First-principles data

PBEsol on HSE06 geometries run on hexagonal lanthanum(III) oxide (P-3m1, trigonal), complex formed by an O vacancy and interstitial H, charge -3, spin 1, on the O site with 4 La at a mean 2.39 Å, about C3v symmetry, nucleus: La with 1 H at 2.29 Å and 6 O at 2.39 to 3.01 Å, with the most spin, mean of 3 alike (remark: hardly checked against measurements for such a metal; not fully relaxed; the orbital term is left out, and may be large; the isotropic part lacks core polarization) finished: isotropic ¹³⁹La hyperfine coupling a = 44.2 MHz, axial ¹³⁹La hyperfine coupling b (A∥ = a + 2b) = -5.13 MHz